{"formula": "rock-salt hafnium carbide", "xc": "DFT (r2SCAN)", "spin polarization P of the electric current (P < 0 for minority spin) [%]": 0.00, "smallest principal plasma frequency [eV]": 3.70, "highest Drude plasma frequency along any direction [eV]": 3.70, "ρ × λ [10⁻¹⁶ Ω m²]": 27.9, "product of bulk resistivity and mean free path along the most favourable axis [10⁻¹⁶ Ω m²]": 27.9, "resistivity–mean free path product along the least favorable axis [10⁻¹⁶ Ω m²]": 27.9}
{"formula": "Ta2N", "sg": "P-31m", "xc": "DFT (r2SCAN)", "spin polarization P of the electric current (P < 0 for minority spin) [%]": 0.00, "smallest principal plasma frequency [eV]": 3.25, "highest Drude plasma frequency along any direction [eV]": 5.17, "ρ × λ [10⁻¹⁶ Ω m²]": 16.7, "product of bulk resistivity and mean free path along the most favourable axis [10⁻¹⁶ Ω m²]": 10.3, "resistivity–mean free path product along the least favorable axis [10⁻¹⁶ Ω m²]": 24.1}
{"formula": "Na2Ba3", "sg": "I4/mmm", "xc": "r²SCAN+rVV10", "spin polarization P of the electric current (P < 0 for minority spin) [%]": 0.00, "Fermi velocity (RMS average) [10⁵ m/s]": 2.92, "smallest principal plasma frequency [eV]": 0.39, "ρ × λ [10⁻¹⁶ Ω m²]": 45.3, "product of bulk resistivity and mean free path along the most favourable axis [10⁻¹⁶ Ω m²]": 30.9, "resistivity–mean free path product along the least favorable axis [10⁻¹⁶ Ω m²]": 700.1}
{"formula": "hexagonal Hf3 N4 Zr1", "sg": "P63/mmc", "xc": "DFT (r2SCAN)", "spin polarization P of the electric current (P < 0 for minority spin) [%]": 0.00, "smallest principal plasma frequency [eV]": 3.80, "highest Drude plasma frequency along any direction [eV]": 4.24, "ρ × λ [10⁻¹⁶ Ω m²]": 20.3, "product of bulk resistivity and mean free path along the most favourable axis [10⁻¹⁶ Ω m²]": 19.6, "resistivity–mean free path product along the least favorable axis [10⁻¹⁶ Ω m²]": 20.6}
{"formula": "orthorhombic Co1 Ga3 Y4", "sg": "Pmm2", "xc": "DFT (r2SCAN)", "spin polarization P of the electric current (P < 0 for minority spin) [%]": 2, "smallest principal plasma frequency [eV]": 1.49, "highest Drude plasma frequency along any direction [eV]": 3.20, "ρ × λ [10⁻¹⁶ Ω m²]": 23.9, "product of bulk resistivity and mean free path along the most favourable axis [10⁻¹⁶ Ω m²]": 16.7, "resistivity–mean free path product along the least favorable axis [10⁻¹⁶ Ω m²]": 64.0}
{"formula": "orthorhombic Cs1 Sb2 Tl4", "sg": "Cmmm", "xc": "r²SCAN+rVV10", "spin polarization P of the electric current (P < 0 for minority spin) [%]": 0.00, "Fermi velocity (RMS average) [10⁵ m/s]": 6.16, "smallest principal plasma frequency [eV]": 2.50, "ρ × λ [10⁻¹⁶ Ω m²]": 38.6, "product of bulk resistivity and mean free path along the most favourable axis [10⁻¹⁶ Ω m²]": 33.5, "resistivity–mean free path product along the least favorable axis [10⁻¹⁶ Ω m²]": 50.7}
{"formula": "1T'-molybdenum ditelluride", "xc": "DFT (r2SCAN)", "spin polarization P of the electric current (P < 0 for minority spin) [%]": 0.00, "smallest principal plasma frequency [eV]": 1.09, "highest Drude plasma frequency along any direction [eV]": 1.57, "ρ × λ [10⁻¹⁶ Ω m²]": 77.4, "product of bulk resistivity and mean free path along the most favourable axis [10⁻¹⁶ Ω m²]": 66.9, "resistivity–mean free path product along the least favorable axis [10⁻¹⁶ Ω m²]": 105.0}
{"formula": "GdFeO3-type lanthanum titanium trioxide", "xc": "r²SCAN+rVV10", "spin polarization P of the electric current (P < 0 for minority spin) [%]": 0.00, "Fermi velocity (RMS average) [10⁵ m/s]": 1.11, "smallest principal plasma frequency [eV]": 0.49, "ρ × λ [10⁻¹⁶ Ω m²]": 203.5, "product of bulk resistivity and mean free path along the most favourable axis [10⁻¹⁶ Ω m²]": 185.1, "resistivity–mean free path product along the least favorable axis [10⁻¹⁶ Ω m²]": 226.1}
{"formula": "tetragonal Au1 In3 Pd4", "sg": "P4/mmm", "xc": "r²SCAN+rVV10", "spin polarization P of the electric current (P < 0 for minority spin) [%]": 0.00, "Fermi velocity (RMS average) [10⁵ m/s]": 9.20, "smallest principal plasma frequency [eV]": 6.36, "ρ × λ [10⁻¹⁶ Ω m²]": 10.4, "product of bulk resistivity and mean free path along the most favourable axis [10⁻¹⁶ Ω m²]": 9.9, "resistivity–mean free path product along the least favorable axis [10⁻¹⁶ Ω m²]": 11.7}
{"formula": "hexagonal Mg1 Rh2", "sg": "P63/mmc", "xc": "r²SCAN+rVV10", "spin polarization P of the electric current (P < 0 for minority spin) [%]": 0.00, "Fermi velocity (RMS average) [10⁵ m/s]": 4.72, "smallest principal plasma frequency [eV]": 3.39, "ρ × λ [10⁻¹⁶ Ω m²]": 10.7, "product of bulk resistivity and mean free path along the most favourable axis [10⁻¹⁶ Ω m²]": 9.2, "resistivity–mean free path product along the least favorable axis [10⁻¹⁶ Ω m²]": 16.3}
{"formula": "orthorhombic C1 Ga1 Zr3", "sg": "Cmcm", "xc": "DFT (r2SCAN)", "spin polarization P of the electric current (P < 0 for minority spin) [%]": 0.00, "smallest principal plasma frequency [eV]": 2.49, "highest Drude plasma frequency along any direction [eV]": 5.39, "ρ × λ [10⁻¹⁶ Ω m²]": 14.6, "product of bulk resistivity and mean free path along the most favourable axis [10⁻¹⁶ Ω m²]": 7.9, "resistivity–mean free path product along the least favorable axis [10⁻¹⁶ Ω m²]": 29.3}
{"formula": "V3C", "sg": "Cmcm", "xc": "DFT (r2SCAN)", "spin polarization P of the electric current (P < 0 for minority spin) [%]": 0.00, "smallest principal plasma frequency [eV]": 3.84, "highest Drude plasma frequency along any direction [eV]": 4.12, "ρ × λ [10⁻¹⁶ Ω m²]": 12.3, "product of bulk resistivity and mean free path along the most favourable axis [10⁻¹⁶ Ω m²]": 10.8, "resistivity–mean free path product along the least favorable axis [10⁻¹⁶ Ω m²]": 13.7}